We ran rMS-RPBEl on Ta substituting for Ti in TiV5Sn2 (P-4m2) (1 in 4) (remark: doubtful: it includes the strain energy of another functional's geometry) and found that its ΔE_sub is 0.24 eV. When Pt_Si in Mn5Si3-type Y₅Si₃ (1 of 12 replaced) is calculated with PBEsol, the ΔE_sub is -0.08 eV. We ran PBEsol on Mg_Tl in TlGeI₃ (Pnma) (1 of 8 replaced) and found that its ΔE_sub is 0.46 eV. We ran PBEsol on Sc_Ti in Al₂Cu₂Pd₂TiZr (P4̄m2) (1 of 4 replaced) and found that its ΔE_sub is -0.46 eV. When Sb_Cu (site 1 of 2) in Cu₃Ba₂O₄Br₂ (Fmmm) (1 of 9 replaced) is calculated with SOGGA (remark: doubtful: it includes the strain energy of another functional's geometry), the ΔE_sub is -2.01 eV. When Al substituting for In in InTe (Fm-3m) (1 in 16) is calculated with HSE06, the ΔE_sub is 0.18 eV. We ran r²SCAN on B substituting for Al in Ga3AlN2P2 (Amm2) (1 in 4) and found that its ΔE_sub is 2.46 eV. When Sb_Zn (12-fold site) in Zn₃Zr₃N (Fd3̄m) (1 of 12 replaced) is calculated with r2SCAN+D3(BJ)-ATM, the ΔE_sub is 0.00 eV. When Mo_Nb in NbRb₂SeCl₅ (I4mm) (1 of 4 replaced) is calculated with PBEsol, the ΔE_sub is 2.21 eV. We ran HSE06 on Zn_Fe in NbFeSr₂O₆ (Fm3̄m) (1 of 4 replaced) (remark: not the ground state; doubtful: it includes the strain energy of another functional's geometry) and found that its ΔE_sub is 3.15 eV. When Ba_Sr in AuIrSr₂C (P4/mmm) (1 of 12 replaced) is calculated with r²SCAN, the ΔE_sub is 0.21 eV. We ran rev-vdW-DF2 on Y_Sn in chalcopyrite SnZnP₂ (I4̄2d) (1 of 8 replaced) and found that its ΔE_sub is -0.76 eV. When Sb_Ge in TiZr₂GeO₈ (I4̄) (1 of 4 replaced) is calculated with r2SCAN+rVV10, the ΔE_sub is 3.23 eV. We ran r²SCAN on Hf substituting for Bi in Na2InBiI6 (R3) (1 in 4) and found that its ΔE_sub is -1.14 eV. We ran r2SCAN+rVV10 on Cl_Te (next to 6 Sb) in GeSb₂Te₄ (R3m) (1 of 28 replaced) and found that its ΔE_sub is -0.48 eV. When Sn_Al in AlGaCu₂Te₄ (I4̄) (1 of 4 replaced) is calculated with PET-OMat-S (machine-learned potential), the ΔE_sub is 1.17 eV. When P_Sb (site 2 of 3) in Ga₂In₆As₅Sb₃ (Cm) (1 of 6 replaced) is calculated with r²SCAN, the ΔE_sub is -0.03 eV. We ran r²SCAN on Ga substituting for Al in BaZn2AlSn (I4mm) (1 in 5) and found that its ΔE_sub is -0.30 eV. When Cl_Te in Ag₂KFrTe₂ (P3̄m1) (1 of 8 replaced) is calculated with SCAN (remark: doubtful: it includes the strain energy of another functional's geometry), the ΔE_sub is 0.36 eV. When Ta_Sn in hexagonal SnTi₃ (1 of 6 replaced) is calculated with HSE06, the ΔE_sub is 1.56 eV. When Ga substituting for Sn (site 2 of 2) in ZrNbSn2S8 (Pm) (1 in 8) is calculated with rVV10 (remark: doubtful), the ΔE_sub is -0.45 eV. When As_C in Y₂CS (P6₃/mmc) (1 of 8 replaced) is calculated with r2SCAN+SOC, the ΔE_sub is -1.43 eV. When S substituting for Se in Pd5Se2 (P-1) (1 in 8) is calculated with r²SCAN, the ΔE_sub is -0.12 eV. We ran r2SCAN+SOC on Ge_C (next to 4 Ta and 2 W) in TiW₃Ta₂C₆ (P4mm) (1 of 24 replaced) and found that its ΔE_sub is 4.43 eV.